Simulation summary

formula; space group; case; theory; remark; result
Y-Pt compound Y2Pt; Pnma; (0 0 1) surface plane, 4.4 Å thick layer; DFT (r2SCAN); -; density of states within about 0.4 eV of the Fermi level 0.733 states/eV per atom
scandium bismuth selenide Sc2BiSe; R-3m; Ta(Sc) center, 1 in every 14 substituted; hybrid DFT (HSE06); -; density of states within about 0.4 eV of the Fermi level 0.319 states/eV per atom
Co-Ni-Cu compound CoNiCu; P4mm; neutral Co(Ni) center (next to 4 Cu and 8 Ni), calculated in a cell of 54 atoms; BEEF-vdW; -; "density of states within about 0.4 eV of the Fermi level 1.137 states/eV per atom; spin polarisation near the Fermi level -65.76 %; largest spin moment on one atom 1.736 μB"
face-centered cubic Ir; -; -; LDA (VWN); -; density of states within about 0.4 eV of the Fermi level 0.896 states/eV per atom
calcium rhodium oxide CaRh3O4; Pm-3n; B(O) center, 1 in every 16 substituted; hybrid DFT (HSE06); -; density of states within about 0.4 eV of the Fermi level 0.413 states/eV per atom
HfNbMn2; P4/mmm; W substituting for Nb, 1 in 8; DFT (PBEsol); -; "density of states within about 0.4 eV of the Fermi level 0.800 states/eV per atom; spin polarisation near the Fermi level -13.72 %; net spin moment of the cell 2.441 μB; largest spin moment on one atom 0.241 μB"
tin germanide Sn3Ge5; P-43m; -; DFT (r2SCAN); -; density of states within about 0.4 eV of the Fermi level 0.058 states/eV per atom
Mg-Pt-Cu compound MgPtCu4; F-43m; neutral Cu(Mg) center, calculated in a cell of 24 atoms; DFT (PBEsol); -; density of states within about 0.4 eV of the Fermi level 0.365 states/eV per atom
Mg-Y-Ag-Zn compound Mg3Y3Ag2Zn; P31m; neutral Zn(Ag) center, calculated in a cell of 27 atoms; hybrid DFT (HSE06); -; density of states within about 0.4 eV of the Fermi level 0.594 states/eV per atom
gamma-CMo; -; B(C) center, 1 in every 18 substituted; DFT (PBEsol); -; density of states within about 0.4 eV of the Fermi level 0.269 states/eV per atom
calcium titanium oxide CaTi2O4; Cmcm; Mg(Ti) center, 1 in every 12 substituted; r²SCAN+rVV10; -; density of states within about 0.4 eV of the Fermi level 0.360 states/eV per atom
Nb-Pt compound NbPt7; C2/m; neutral H(i) center, calculated in a cell of 32 atoms; BEEF-vdW; -; density of states within about 0.4 eV of the Fermi level 0.778 states/eV per atom
V-Pd compound V3Pd2; I4/mmm; -; AM05; -; density of states within about 0.4 eV of the Fermi level 0.916 states/eV per atom
chromium tin oxide CrSnO2; R-3m; neutral Vac(O) center, calculated in a cell of 28 atoms; MS-PBEl; -; "density of states within about 0.4 eV of the Fermi level 0.150 states/eV per atom; spin polarisation near the Fermi level 3.30 %; net spin moment of the cell 20.57 μB; largest spin moment on one atom 2.894 μB"
PTeY2; R-3m; -; r²SCAN-L; -; density of states within about 0.4 eV of the Fermi level 0.367 states/eV per atom
RuCo7Ni4; P3m1; -; v2-sregTM; -; "density of states within about 0.4 eV of the Fermi level 0.992 states/eV per atom; spin polarisation near the Fermi level -52.14 %; largest spin moment on one atom 1.809 μB"
Ca-Mg-Sc-In compound CaMgScIn; F-43m; Ag(Mg) center, 1 in every 8 substituted; r²SCAN+SOC; -; density of states within about 0.4 eV of the Fermi level 0.564 states/eV per atom
Ba-Mg-Au-Cd compound BaMgAu2Cd; C2; -; DFT (r2SCAN); -; density of states within about 0.4 eV of the Fermi level 0.465 states/eV per atom
PtNiCu2Al6; P3m1; -; hybrid DFT (HSE06); -; density of states within about 0.4 eV of the Fermi level 0.160 states/eV per atom
La2NiCuSi4; Amm2; neutral Cu-on-Si antisite (site 1 of 4), 32-atom cell; HISS; -; density of states within about 0.4 eV of the Fermi level 0.263 states/eV per atom
CaAg6In6; C2/m; -; SOGGA; -; density of states within about 0.4 eV of the Fermi level 0.346 states/eV per atom
Sr-Ca-Bi compound SrCaBi6; P4/mmm; Y(Sr) center, 1 in every 4 substituted; HSE12s; doubtful; density of states within about 0.4 eV of the Fermi level 0.491 states/eV per atom
platinum rhodium sulfide PtRh2S4; I41/amd; Bi(S) center, 1 in every 16 substituted; DFT (PBEsol); -; density of states within about 0.4 eV of the Fermi level 0.453 states/eV per atom
Ti-Ir-Ga compound Ti3Ir2Ga3; P-62m; -; DFT (PBEsol); -; density of states within about 0.4 eV of the Fermi level 0.518 states/eV per atom
C8Mo3Si5; R3m; -; DFT (PBEsol); -; density of states within about 0.4 eV of the Fermi level 0.364 states/eV per atom
strontium platinum nickel oxide Sr2PtNiO6; R-3; Ba(Sr) center, 1 in every 6 substituted; hybrid DFT (HSE06); -; "density of states within about 0.4 eV of the Fermi level 0.181 states/eV per atom; spin polarisation near the Fermi level 33.91 %; net spin moment of the cell 4 μB; largest spin moment on one atom 1.665 μB"
Co-Ni-Cu-Al compound Co2NiCuAl4; Amm2; -; DFT (LDA); -; density of states within about 0.4 eV of the Fermi level 0.494 states/eV per atom
Ge2SSe; P3m1; Bi substituting for Se, 1 in 9; vdW-DF-C09; -; density of states within about 0.4 eV of the Fermi level 0.140 states/eV per atom
V-Zn compound V7Zn; R-3m; neutral Va(V) center (next to 13 V and 1 Zn), calculated in a cell of 32 atoms; DFT (PBEsol); -; density of states within about 0.4 eV of the Fermi level 1.252 states/eV per atom
Fe2Si3; P-3m1; Ru substituting for Fe, 1 in 18; HISS; -; density of states within about 0.4 eV of the Fermi level 0.357 states/eV per atom
vanadium telluride VTe2; P-6m2; -; MGGAC; -; "density of states within about 0.4 eV of the Fermi level 0.378 states/eV per atom; spin polarisation near the Fermi level 66.11 %; largest spin moment on one atom 1.421 μB"
Au-Ag-Zn compound Au2Ag8Zn; C2/m; -; DFT (r2SCAN); -; density of states within about 0.4 eV of the Fermi level 0.254 states/eV per atom